Simulation summary

r²SCAN predicts that NbPd2Pt9 in P4/mmm, tetragonal has an unscreened Drude plasma frequency ħω_p of 4.30 eV, a smallest principal Drude plasma energy ħω_p of 3.59 eV, a plasmonic quality factor −ε_1/ε_2 at 633 nm of 0.59, a fraction of incident sunlight absorbed by an opaque specimen of 27 %, a visible light transmittance of a 10 nm film of 17 % and a width of the energy range where the principal components of Re ε differ in sign of 0.00 eV.
r²SCAN gives CaRu2 in Cmcm, orthorhombic an average volume per atom of 18 Å³/atom.
r²SCAN predicts that TiV5Mn6 in Cmmm, orthorhombic has a net spin moment of 0.2 μ_B/atom.
r²SCAN predicts that MnPd6As in P4/mmm, tetragonal (remark: metallic, and in good metals electrons carry most of the heat) has a Pugh ratio (K/G) of 3.80, a longitudinal sound velocity v_L of 4.60 km/s, a transverse sound velocity of 2.03 km/s, an average sound velocity of 2.29 km/s, a Debye temperature of 277 K and a theoretical minimum κ_L of 0.79 W/mK.